Relaxed structures from a DFT study of these cases:
- HfCl4 adsorbed on a full inhibitor layer of dichlorodimethylsilane (bound by SiMe2Cl2 + H* → SiC2H6Cl* + HCl; 3.3 per nm²) on amorphous HfO2 with 6.7 OH per nm²
- the reaction HfCl4 → HfCl3* + Cl* at a full inhibitor layer of dichlorodimethylsilane (bound by SiMe2Cl2 + H* → SiC2H6Cl* + HCl; 3.3 per nm²) on amorphous HfO2 with 6.7 OH per nm²
- the reaction O-H* + HfCl4 → O-HfCl3* + HCl at a full inhibitor layer of dichlorodimethylsilane (bound by SiMe2Cl2 + H* → SiC2H6Cl* + HCl; 3.3 per nm²) on amorphous HfO2 with 6.7 OH per nm²
- the reaction O-[C2H6ClSi]* + HfCl4 → O-HfCl3* + [C2H6ClSi]Cl at a full inhibitor layer of dichlorodimethylsilane (bound by SiMe2Cl2 + H* → SiC2H6Cl* + HCl; 3.3 per nm²) on amorphous HfO2 with 6.7 OH per nm²
- HfCl4 adsorbed on a full inhibitor layer of dichlorodimethylsilane (bound by SiMe2Cl2 + H* → SiC2H6Cl* + HCl; 3.3 per nm²), less one molecule per cell, on amorphous HfO2 with 6.7 OH per nm²
- the reaction HfCl4 → HfCl3* + Cl* at a full inhibitor layer of dichlorodimethylsilane (bound by SiMe2Cl2 + H* → SiC2H6Cl* + HCl; 3.3 per nm²), less one molecule per cell, on amorphous HfO2 with 6.7 OH per nm²
- the reaction O-H* + HfCl4 → O-HfCl3* + HCl at a full inhibitor layer of dichlorodimethylsilane (bound by SiMe2Cl2 + H* → SiC2H6Cl* + HCl; 3.3 per nm²), less one molecule per cell, on amorphous HfO2 with 6.7 OH per nm²
- the reaction O-[C2H6ClSi]* + HfCl4 → O-HfCl3* + [C2H6ClSi]Cl at a full inhibitor layer of dichlorodimethylsilane (bound by SiMe2Cl2 + H* → SiC2H6Cl* + HCl; 3.3 per nm²), less one molecule per cell, on amorphous HfO2 with 6.7 OH per nm²

They can include metastable forms and reference structures, such as a clean host or a free molecule. Learned potentials proposed many of the starting structures, and made any amorphous part.

A slab (C6Cl3H29Hf28O63Si3), relaxed in r2SCAN+rVV10 with the first 49 atoms held:
132
Lattice="11.0452 0 0 -0.3012 10.8186 0 0 0 27.5" pbc="T T F"
H 3.936 6.808 6
O 4.147 7.473 6.655
H 0.503 1.544 7.021
H 2.618 3.776 7.005
O 1.034 0.885 7.479
O 1.971 3.436 7.627
H 6.892 8.544 7.691
O 1.544 9.102 7.869
O 9.528 8.735 8.066
Hf 3.057 7.979 8.209
H 4.377 10.627 8.22
O 2.018 6.307 8.3
O 4.565 9.685 8.312
O 6.901 8.257 8.61
Hf -0.088 9.996 8.559
O 10.165 4.413 8.75
Hf 2.333 1.742 8.914
O 4.261 1.958 8.916
Hf 1.026 4.792 8.981
H 6.879 6.044 8.958
O 9.872 0.572 9.287
O 6.962 5.309 9.578
O 7.571 2.533 9.751
Hf 8.725 8.243 9.782
O 1.72 0.124 9.932
Hf 5.617 9.168 10.042
O 1.548 3.061 10.13
Hf 8.717 4.309 10.109
O 3.958 7.954 10.117
Hf 5.618 2.347 10.356
O 9.403 6.454 10.389
O 10.53 9.066 10.431
O 5.564 0.263 10.567
Hf 8.797 1.012 10.78
O 7.66 9.826 10.836
O 0.983 5.385 10.872
O 5.046 4.194 10.951
O 6.887 7.56 10.973
O 9.74 2.813 11.215
Hf 6.206 5.764 11.69
O 1.466 8.172 11.661
Hf 0.733 10.249 11.7
Hf -0.152 6.857 11.828
Hf 0.517 3.438 11.92
O 7.726 4.499 11.956
O 4.279 2.079 12.061
O 6.846 1.814 12.203
Hf 3.387 7.977 12.179
O 5.192 9.052 12.168
O 9.967 0.19 12.26
O 1 1.495 12.355
O 4.174 6.125 12.351
Hf 5.185 0.306 12.643
O 10.271 5.041 12.575
O 2.781 10.192 12.564
Hf 4.034 3.953 12.81
O 9.399 8.117 12.822
Hf 7.374 8.661 12.766
O 2.063 4.022 13.153
O 6.773 6.858 13.466
O 6.735 10.45 13.483
Hf 7.458 3.159 13.585
O 5.79 4.324 13.615
O 0.437 9.919 13.732
O 0.412 6.858 13.89
Hf 10.772 1.075 13.99
O -0.065 3.163 14.189
O 2.997 8.105 14.249
O 8.844 1.766 14.323
O 4.2 10.816 14.54
Hf 10.246 5.151 14.555
O 3.837 2.775 14.817
O 8.285 4.724 14.848
Hf 10.153 8.622 14.758
Hf 2.25 10.077 14.752
O 6.47 1.855 14.913
H 5.629 5.102 14.937
O 7.867 8.717 14.946
O 1.525 1.242 15.092
Hf 1.86 3.348 15.108
Hf 7.865 0.174 15.156
O 3.187 5.207 15.169
Hf 7.511 6.64 15.419
Hf 1.898 6.81 15.372
O 9.576 10.526 15.373
O 9.545 6.836 15.573
O 0.739 5.034 15.819
O 5.755 5.537 15.845
Hf 4.815 1.454 15.917
O 0.967 8.634 15.855
O 3.074 10.806 16.657
O 6.56 0.169 16.816
Hf 4.169 4.886 16.967
O 2.498 3.47 17.192
O 2.89 6.629 17.221
H 0.024 1.599 17.31
O 5.11 2.985 17.335
H 2.787 0.17 17.401
O 7.439 6.934 17.411
H 10.439 3.259 17.46
H 8.046 3.967 17.753
H 8.484 9.145 17.856
C -0.063 2.463 17.976
H 10.55 6.192 18.014
H 2.913 7.172 18.011
H 5.657 2.89 18.125
H 5.389 8.216 18.128
Si 6.45 10.397 18.343
H 4.193 9.508 18.404
H 8.872 10.807 18.353
Si 1.615 3.046 18.507
H 10.16 7.793 18.643
C 8.228 9.947 18.552
C 7.963 4.422 18.746
O 4.809 5.412 18.722
Si 8.19 6.265 18.672
C 5.168 9.119 18.702
H 10.392 2.161 18.844
C 9.986 6.725 18.786
H 6.97 4.207 19.14
H 1.28 5.317 19.343
H 5.113 6.083 19.336
Cl 2.525 1.389 19.408
H 8.696 3.956 19.407
H 8.431 9.592 19.564
Cl 6.402 1.169 19.66
C 1.646 4.384 19.774
H 10.378 6.443 19.765
H 5.156 8.866 19.762
H 2.669 4.545 20.12
Cl 7.298 6.981 20.439
H 1.025 4.128 20.634

A slab (C6Cl7H29Hf29O63Si3), relaxed in r2SCAN+rVV10 with the first 49 atoms held:
137
Lattice="11.0452 0 0 -0.3012 10.8186 0 0 0 30" pbc="T T F"
H 3.936 6.808 6
O 4.147 7.473 6.655
H 0.503 1.544 7.021
H 2.618 3.776 7.005
O 1.034 0.885 7.479
O 1.971 3.436 7.627
H 6.892 8.544 7.691
O 1.544 9.102 7.87
O 9.528 8.735 8.066
Hf 3.057 7.979 8.209
H 4.377 10.627 8.22
O 2.018 6.307 8.3
O 4.565 9.685 8.312
O 6.901 8.257 8.61
Hf -0.088 9.996 8.559
O 10.165 4.413 8.75
Hf 2.333 1.742 8.914
O 4.261 1.958 8.916
Hf 1.026 4.792 8.981
H 6.879 6.044 8.958
O 9.872 0.572 9.287
O 6.962 5.309 9.578
O 7.571 2.533 9.751
Hf 8.725 8.243 9.782
O 1.72 0.124 9.932
Hf 5.617 9.168 10.042
O 1.548 3.061 10.13
Hf 8.717 4.309 10.109
O 3.958 7.954 10.117
Hf 5.618 2.347 10.356
O 9.403 6.454 10.389
O 10.53 9.066 10.431
O 5.564 0.263 10.567
Hf 8.797 1.012 10.78
O 7.66 9.826 10.836
O 0.983 5.385 10.872
O 5.046 4.194 10.951
O 6.887 7.56 10.973
O 9.74 2.813 11.216
Hf 6.206 5.764 11.69
O 1.466 8.172 11.661
Hf 0.733 10.249 11.7
Hf -0.152 6.857 11.828
Hf 0.517 3.438 11.92
O 7.726 4.499 11.956
O 4.279 2.079 12.061
O 6.846 1.814 12.203
Hf 3.387 7.977 12.179
O 5.192 9.052 12.168
O 9.936 0.166 12.265
O 0.965 1.464 12.323
O 4.167 6.11 12.33
O 10.285 5.03 12.577
O 2.809 10.169 12.565
Hf 5.178 0.312 12.66
Hf 4.023 4.024 12.698
O 9.404 8.093 12.831
Hf 7.37 8.635 12.79
O 2.11 3.771 13.169
O 6.772 6.817 13.451
O 6.683 10.41 13.548
Hf 7.406 3.122 13.649
O 5.683 4.186 13.673
O 0.446 9.9 13.718
O 0.465 6.795 13.873
Hf 10.748 1.047 13.973
O 10.946 3.133 14.164
O 3.055 8.1 14.234
O 8.814 1.731 14.331
O 4.366 0.335 14.525
Hf 10.263 5.128 14.565
Hf 2.264 10.109 14.741
O 8.285 4.707 14.822
Hf 10.197 8.591 14.767
H 5.458 5.413 14.919
O 1.527 1.202 15.049
O 6.453 1.819 15.022
O 3.19 5.06 15.047
O 7.86 8.668 14.972
Hf 1.823 3.327 15.11
Hf 7.873 0.139 15.195
Hf 1.993 6.793 15.365
O 9.583 10.489 15.351
Hf 7.542 6.606 15.465
O 9.596 6.808 15.558
O 0.78 4.943 15.838
O 5.693 5.732 15.82
O 0.992 8.578 15.808
O 3.605 2.78 15.912
Hf 4.921 1.316 16.234
O 3.199 10.539 16.655
O 6.635 0.067 16.905
Hf 4.192 4.664 16.906
O 3.122 6.689 17.041
H 0.688 1.595 17.36
O 5.47 2.991 17.434
O 7.621 6.589 17.463
H 2.714 10.344 17.47
H 8.588 8.852 17.715
H 8.34 3.66 17.931
H 10.837 5.776 17.937
H 3.042 7.089 17.922
H 5.333 8.229 18.033
H 6.152 3.062 18.11
H 9.1 10.515 18.063
O 2.814 4.19 18.257
H 10.483 7.473 18.288
C 0.418 1.94 18.365
C 8.441 9.704 18.382
Si 6.676 10.233 18.408
H 10.378 1.88 18.475
H 0.737 2.975 18.51
C 10.311 6.449 18.621
O 4.963 5.439 18.707
Si 8.516 6.011 18.696
C 5.388 8.993 18.815
Cl 0.878 9.729 18.779
C 8.28 4.179 18.895
H 5.679 6.063 18.868
H 4.411 9.47 18.9
H 7.317 3.975 19.369
H 8.757 9.392 19.379
Si 1.253 0.824 19.587
Cl 3.287 1.239 19.61
H 9.051 3.772 19.554
H 10.761 6.33 19.61
Cl 6.845 0.985 19.748
H 5.598 8.503 19.765
Hf 3.322 4.858 19.991
Cl 2.854 7.182 20.253
Cl 7.721 6.84 20.44
Cl 1.317 4.181 21.12
H 10.569 0.489 21.267
C 0.593 0.714 21.299
Cl 4.924 3.813 21.385
H 0.739 1.649 21.837
H 0.796 10.726 21.834

A slab (C4Cl5H23Hf29O63Si2), relaxed in r2SCAN+rVV10 with the first 49 atoms held:
126
Lattice="11.0452 0 0 -0.3012 10.8186 0 0 0 30" pbc="T T F"
H 3.936 6.808 6
O 4.147 7.473 6.655
H 0.503 1.544 7.021
H 2.618 3.776 7.005
O 1.034 0.885 7.479
O 1.971 3.436 7.627
H 6.892 8.544 7.691
O 1.544 9.102 7.87
O 9.528 8.735 8.066
Hf 3.057 7.979 8.209
H 4.377 10.627 8.22
O 2.018 6.307 8.3
O 4.565 9.685 8.312
O 6.901 8.257 8.61
Hf -0.088 9.996 8.559
O 10.165 4.413 8.75
Hf 2.333 1.742 8.914
O 4.261 1.958 8.916
Hf 1.026 4.792 8.981
H 6.879 6.044 8.958
O 9.872 0.572 9.287
O 6.962 5.309 9.578
O 7.571 2.533 9.751
Hf 8.725 8.243 9.782
O 1.72 0.124 9.932
Hf 5.617 9.168 10.042
O 1.548 3.061 10.13
Hf 8.717 4.309 10.109
O 3.958 7.954 10.117
Hf 5.618 2.347 10.356
O 9.403 6.454 10.389
O 10.53 9.066 10.431
O 5.564 0.263 10.567
Hf 8.797 1.012 10.78
O 7.66 9.826 10.836
O 0.983 5.385 10.872
O 5.046 4.194 10.951
O 6.887 7.56 10.973
O 9.74 2.813 11.216
Hf 6.206 5.764 11.69
O 1.466 8.172 11.661
Hf 0.733 10.249 11.7
Hf -0.152 6.857 11.828
Hf 0.517 3.438 11.92
O 7.726 4.499 11.956
O 4.279 2.079 12.061
O 6.846 1.814 12.203
Hf 3.387 7.977 12.179
O 5.192 9.052 12.168
O 9.962 0.184 12.261
O 0.991 1.492 12.347
O 4.173 6.131 12.352
Hf 5.179 0.31 12.649
O 10.281 5.047 12.6
O 2.785 10.202 12.575
Hf 4.029 3.945 12.81
O 9.401 8.115 12.826
Hf 7.369 8.664 12.769
O 2.055 4.036 13.152
O 6.781 6.861 13.466
O 6.721 10.448 13.504
Hf 7.456 3.165 13.586
O 5.791 4.347 13.621
O 0.436 9.903 13.73
O 0.43 6.863 13.896
Hf 10.754 1.063 13.986
O -0.067 3.149 14.192
O 3.009 8.109 14.241
O 8.83 1.765 14.318
O 4.5 0.039 14.56
Hf 10.276 5.137 14.585
O 3.834 2.754 14.68
Hf 2.255 10.112 14.75
Hf 10.143 8.626 14.754
O 6.459 1.882 14.926
O 8.304 4.724 14.851
H 5.674 5.1 14.928
O 7.876 8.71 14.948
O 1.548 1.204 15.036
Hf 1.858 3.292 15.091
Hf 7.847 0.19 15.173
O 3.212 5.198 15.161
Hf 7.535 6.647 15.421
Hf 1.899 6.86 15.358
O 9.564 10.523 15.359
O 9.569 6.834 15.58
O 0.809 5.042 15.826
O 5.771 5.563 15.842
Hf 4.775 1.526 15.924
O 0.986 8.633 15.869
O 3.365 0.036 16.674
O 6.531 0.209 16.815
Hf 4.126 4.914 16.862
O 2.758 3.282 17.011
O 3.135 6.777 17.144
O 5.311 3.162 17.214
H 2.753 0.189 17.405
H 6.25 3.258 17.414
O 7.432 6.912 17.415
Cl 10.958 2.526 17.756
H 8.251 4.001 17.784
H 8.483 9.21 17.806
H 3.103 7.377 17.894
H 10.588 6.18 18.014
H 5.438 8.262 18.146
H 9.182 0.047 18.327
H 4.212 9.534 18.424
Si 6.453 10.459 18.352
H 10.182 7.84 18.471
C 8.236 10.003 18.516
Si 8.238 6.301 18.682
C 10.027 6.791 18.728
C 5.193 9.159 18.721
Hf 1.956 3.191 18.837
C 8.027 4.456 18.757
O 3.481 4.659 18.935
H 7.01 4.197 19.062
H 8.702 4.003 19.486
H 8.454 9.631 19.518
Cl 6.421 1.228 19.643
Cl 2.771 1.206 19.737
H 3.472 5.274 19.674
H 10.439 6.61 19.721
H 5.187 8.903 19.78
Cl 7.345 7.013 20.432
Cl 0.941 4.406 20.601
